Calculated properties

Compound	Symmetry	Case	Functional	Remark	Result
ordered AlTa₀.₅Nb₀.₅N₂O	P1	-2% biaxial strain in the (001) plane	HSE06@PBE	-	calculated band gap Eg 4.4 eV
ordered Ge₀.₄Si₀.₆	R3m	-	PBE	-	a 3.942 Å; c lattice constant 48.27 Å; crystal density 3.521 g/cm^3; mean nearest-neighbour distance 2.398 Å; shortest Ge nearest-neighbour distance 2.416 Å; maximum first-shell bond length around germanium 2.483 Å
CeSm	P4/mmm	-	PBEsol	-	crystal density 8.888 g/cm^3; mean nearest-neighbour distance 3.331 Å; a 3.331 Å; c lattice constant 4.893 Å; Ce-site bond length averaged over the 12 nearest neighbours 3.374 Å
BaCaHf2O6	P4/mmm	-	HSE06	-	calculated direct gap Eg,dir 5.260 eV
Ti₂NbHfO₈	Pmmm	-	r2SCAN	-	maximum first-shell bond length around hafnium 2.074 Å
SbNb₂PO₁₀	Pm	-	r2SCAN	-	cell volume per atom 14 Å³ per atom
MoHfS₅	I4mm	at 2 GPa	PBE	-	a 6.464 Å; c lattice constant 11.26 Å; crystal density 3.068 g/cm^3; mean nearest-neighbour distance 2.269 Å; shortest S nearest-neighbour distance 2.192 Å; maximum first-shell bond length around sulfur 2.411 Å
Heusler SnMgNi₂	-	-	PBE	-	calculated band gap Eg 0.0 eV
Co₉Fe	Amm2	at 3 GPa	PET-OMat-S (machine-learned potential)	-	cell volume per atom 10 Å³ per atom
Cd₃SeTe₂	Imm2	+1.5% biaxial strain in the (010) plane	WC	-	electron band mass 0.05 mₑ
wurtzite Si₀.₅Ge₀.₅	-	-	PBEsol	doubtful: it includes the strain energy of another functional's geometry	E_form 0.0 eV per atom
Ru₄Ni₃	C2/m	-	r2SCAN+rVV10	doubtful: it includes the strain energy of another functional's geometry	E_form 0.1 eV per atom